- C–Re pair (neutral atoms, isolated), lowest state found, referenced to the free atoms: scalar-relativistic ωB97M-V (remark: not checked against measurements; lacks spin-orbit coupling, which matters here) interaction energy (1.4 Å apart) -2.067 eV, interaction energy (1.5 Å apart) -4.061 eV
- (01-12) InF<sub>3</sub>, reaction InI* + 2 F* → In vacancy + InF2I(g) at a top In atom (originally bonded to 6 F), 1.17 nm^2 surface supercell: r²SCAN+rVV10 (remark: not checked against measurements) desorption energy of the etch product 4.62 eV
- cleavage of the Ge–H bond in the Ge(SiH<sub>3</sub>)<sub>3</sub>–H cluster model of SiGe by OH⁻ in aqueous solution, direct reaction in 1 M etchant without forming an adduct, 3 extra explicit solvent waters: ωB97M-V/SMD//B3LYP-D4 (remark: this method missed its lab check; ωB97M-V's barriers for Ge and SiGe are far above those from measured etch rates) gas-phase electronic part of the Gibbs energy barrier at 25 °C 31.5 kJ/mol, continuum solvation part of the Gibbs energy barrier at 25 °C 49.7 kJ/mol, zero-point part of the Gibbs energy barrier at 25 °C -6.3 kJ/mol, thermal enthalpy part of the Gibbs energy barrier at 25 °C 1.3 kJ/mol, entropic (-TΔS) part of the Gibbs energy barrier at 25 °C 49.4 kJ/mol
- initially bare InP(110) surface at HF coverage of 4.1 nm⁻², reaction HF(g) → HF(surface, split or whole), 1.47 nm^2 surface supercell: r²SCAN+rVV10 (remark: this method missed its lab check on metals; a rebuilt layer, which a real surface needn't reach) mean reaction energy (from zero up to this coverage) -1.21 eV, mean reaction energy (from 2.0 per nm² up to this coverage) -1.23 eV
- Si<sub>40</sub>O<sub>70</sub> model of amorphous SiOₓ with x = 1.75, reaction Si-O + H2O → Si-OH + H-O of one molecule with one Si-O bond, at one 1.64 Å bond picked for a low transition state and for a low product, with the attacked Si bonded to 3 O and 1 Si, and the leaving O to 2 Si at an angle of 139° to the bond: r²SCAN+rVV10 (remark: not checked against measurements; the glass is a bond-switching model) energy of the molecule beside the bond before it reacts (relative to the free gas and the empty glass) -0.43 eV
- F in place of one Ti atom 4.7 Å below the Si-terminated C54-TiSi2(111) surface, axes a < b < c, F relaxes off the site: rev-vdW-DF2 (remark: this method missed its lab check on pure metals; the clean surface is partly reconstructed) substitution energy (F taken from gaseous HF minus ½ H2, Ti returned to solid Ti) 4.31 eV
- bcc tungsten (110) junction containing 3.5 oxygen atoms per square nanometre at the interface, from bottom to top, no twist between close-packed directions: PBEsol+SOC + Landauer transport (remark: the same calculation in r2SCAN missed its lab check on sharp joins of pure metals; an idealized interface) specific resistance 0.673 fΩ m², mean electron reflection probability 33.4 %, Landauer conductance per area 0.4967 ×10¹⁵ S/m²
- amorphous InGaZnO<sub>4</sub> generated with a cooling rate of 3 K/ps, O atom (bonded to 1 In, 1 Ga and 1 Zn; 3.91 Å from the defect) at interstitial H (charge -1; as a hydroxyl; nearest metals Ga at 2.3 Å, Zn at 2.5 Å, Zn at 2.6 Å, In at 3.0 Å and Zn at 3.1 Å): HSE06 on r²SCAN geometries (remark: such values missed their lab check; a learned potential made the glass; it may ionize in a larger cell; metals trap two of the electrons, and in HSE06 such forms are almost never as stable as charge +1) quadrupole coupling C_Q of ¹⁷O 5.80 MHz
- Ga<sub>2</sub>O<sub>3</sub> in the amorphous state, H atom (of a hydroxyl; nearest O at 0.968 and 2.74 Å; its O has Ga at 1.94 Å (which has 5 O), Ga at 1.97 Å (5 O)) at interstitial H (charge +1; as a hydroxyl; nearest metals Ga at 2.4 Å, Ga at 2.5 Å, Ga at 3.0 Å, Ga at 3.3 Å and Ga at 3.4 Å): r2SCAN (remark: such values missed their lab check, which had only other elements; a learned potential made the glass) quadrupole coupling C_Q of ²H 0.292 MHz, field-gradient asymmetry η 0.08
- clean Si(001)-2x1, rebonded SB-stepped, reaction SiH2Cl2(g) → SiHCl2* + H* (dissociative adsorption) at the two atoms of the upper terrace's last dimer (bare Si and bare Si), periodic surface cell, 4.73 nm²: transition-state theory on rev-vdW-DF2//r²SCAN+rVV10 (remark: r2SCAN+rVV10 missed its lab check on barriers; the steps were kept buckled, though a level form with spins is lower in some methods) log10 of the rate constant of crossing the barrier in s⁻¹ (from the adsorbed state, 800 °C) 9.9, log10 of the rate constant of crossing the barrier in s⁻¹ (from the adsorbed state, 1000 °C) 10.2
- non-crystalline In–Ga–Zn oxide with [In]:[Ga]:[Zn] = 5:1:3, O atom (bonded to 2 In and 2 Zn; 2.58 Å from the defect) at interstitial H (charge -1; as H on metal; nearest metals Zn at 1.6 Å, Zn at 1.7 Å, Zn at 2.9 Å, In at 2.9 Å and Ga at 3.0 Å): r2SCAN (remark: not checked against measurements; a learned potential made the glass; usually not the lowest form at this charge; without the cell's charged background, about 0.2 eV higher per unit of positive charge; with the core hole its sign may differ) initial-state O 1s binding-energy shift (relative to its element's mean in the defect-free film) 0.18 eV, initial-state O 1s binding-energy shift (relative to the same atom without the defect) 0.07 eV
- adsorbed Rh(CH<sub>2</sub>CHCH)(CO)<sub>2</sub> on Rh(211): RPBE//rev-vdW-DF2 (remark: the same calculation in rev-vdW-DF2 missed its lab check) formation energy (against Rh(s), CH4(g), H2O(g) and H2(g)) 5.79 eV
- amorphous In-Ga-Zn oxide (In:Ga:Zn = 1:3:2), O atom (bonded to 1 In, 1 Ga and 1 Zn; 3.21 Å from the defect) (the higher in shift of 2 such) at an O vacancy (charge +2; the missing O was bonded to 2 Ga and 1 Zn; nearest metals Ga at 2.3 Å, Zn at 2.7 Å, Ga at 3.2 Å, Ga at 3.4 Å and Zn at 3.5 Å): r2SCAN (remark: not checked against measurements; a learned potential made the glass; without the cell's charged background, about 0.2 eV higher per unit of positive charge; with the core hole its sign may differ) initial-state O 1s binding-energy shift (relative to its element's mean in the defect-free film) 0.47 eV, initial-state O 1s binding-energy shift (relative to the same atom without the defect) 0.47 eV
- single Cu atom on defective monolayer h-BN (free-standing, single B vacancy): RPBE on r²SCAN+rVV10 geometries (remark: the same calculation in r2SCAN+rVV10 missed its lab check) binding energy (at its deepest site, against the free atom, positive if bound) 5.50 eV, energy relative to the free atom (at the transition state for passing through) -4.93 eV, energy relative to an adatom on the pristine sheet (at its deepest site) -5.62 eV, energy relative to an adatom on the pristine sheet (at the transition state for passing through) -5.04 eV
- the gas-phase dissociation SiHClI2⁺ (rearranged) → SiHI2⁺ + Cl: ωB97M-V//ωB97X-D3(BJ) (remark: not checked against measurements) dissociation energy at 0 K 2.49 eV
- gaseous ReCl3⁻, sextet, anion of: rhenium trichloride: PBE0-D3(BJ)//ωB97X-D3(BJ) (remark: a ground state's spin is unsure; the ion may have a lower form) electronic energy of the quartet relative to the sextet 0.20 eV
- gaseous OsH4⁻, anion of: osmium tetrahydride: ωB97M-V//ωB97X-D3(BJ) ground-state spin multiplicity 2
- non-crystalline Al<sub>2</sub>O<sub>3</sub> with 7.2 surface OH groups per square nanometer, inhibitor layer of butylphosphonic acid (bound by BuPO3H2 + OH* → PC4H10O3* + H2O), simulation cell cross-section 1.11 nm²: optB88-vdW//r²SCAN+rVV10 (remark: r2SCAN+rVV10 missed its lab check on layers' densities and losses; one patch of a glass that a learned potential made; the slab has a lower form) saturation coverage (until sites run out or further molecules gain over 1.2 eV less than the first) 5.4 molecules per nm²
- wurtzite CoO(0001) with 5.7 bridging OH per nm² (a model of cobalt's native oxide), reaction HfCl4 → HfCl3* + Cl* at a full inhibitor layer of acetic acid (bound by AcOH + OH* → C2H3O2* + H2O; 5.7 per nm²), 1.40 nm² cell, gas at 10 Pa: transition-state theory on optB88-vdW//r²SCAN+rVV10 (remark: not checked against measurements; an unconfirmed saddle; in the adsorbed product the ligand only bridges to the surface; the product can fall back, so it assumes a further step that takes 1 s; this method nearly closes the oxide's gap; with estimated vibrations) log10 of the net rate per site in s⁻¹, ignoring competing reactions (150 °C) -19.8, log10 of the net rate per site in s⁻¹, ignoring competing reactions (250 °C) -18.5, log10 of the net rate per site in s⁻¹, ignoring competing reactions (350 °C) -17.6
- H atom transfer from adsorbed CH<sub>2</sub>NH<sub>2</sub> to the Al-terminated Al<sub>3</sub>Ti(110) surface, leaving CH<sub>2</sub>NH*: harmonic transition-state theory on rev-vdW-DF2 (remark: this method missed its lab check on barriers) log10 of the forward rate constant in s⁻¹ (200 °C) 4.0, log10 of the forward rate constant in s⁻¹ (300 °C) 5.5, log10 of the forward rate constant in s⁻¹ (400 °C) 6.6, log10 of the backward rate constant in s⁻¹ (300 °C, per site at unit coverages) 5.9
- the reaction SiHBr2* → SiHBr* + Br* on Si-terminated ZrSi2(021) (axes c < a < b): RPBE//rev-vdW-DF2 (remark: not checked against measurements) reaction energy (each species adsorbed separately) -0.67 eV
- amorphous InZnO_x (In/Zn = 5/1), H atom (neighbours In at 1.87 Å (which has 4 O), In at 2.03 Å (5 O); nearest O at 2.63 and 2.63 Å) at interstitial H (charge -1; as H on metal; nearest metals In at 1.9 Å, In at 2.0 Å, In at 2.7 Å, In at 2.9 Å and In at 3.4 Å): r2SCAN (remark: such values missed their lab check, which had only other elements; a learned potential made the glass; usually not the lowest form at this charge; includes a lasting rearrangement of the glass) quadrupole coupling C_Q of ²H 0.049 MHz, field-gradient asymmetry η 0.35
- bixbyite In2O3 (space group Ia-3), Rh on In's site, S6-symmetric In site, neutral: HSE06 distance from Rh to O (the 6 nearest O) 2.07 Å, stretching force constant between Rh and O (the 6 nearest O) 5.8 eV/Å²
- formation of SiI<sub>2</sub>N(C(CH<sub>3</sub>)(NCH<sub>3</sub>))(CH<sub>3</sub>)* and I* from SiI<sub>3</sub>N(C(CH<sub>3</sub>)(NCH<sub>3</sub>))(CH<sub>3</sub>)* on the Si-terminated (011) facet of RhSi in the MnP structure (indexed with b < a < c): harmonic transition-state theory on r²SCAN+rVV10//rev-vdW-DF2 (remark: the same calculation in rev-vdW-DF2 missed its lab check on barriers; a lower, chelated state may have been missed) log10 of the forward rate constant in s⁻¹ (200 °C) 11.7, log10 of the forward rate constant in s⁻¹ (300 °C) 11.8, log10 of the forward rate constant in s⁻¹ (400 °C) 11.9